With BSE on r²SCAN, we obtain for MgHgSn2P4 (I-4) a phosphorus K-edge XANES linear dichroic signal of 0.05 Mb and a Bethe-Salpeter exciton binding energy Eb of the first P 1s absorption peak of -0.2 eV.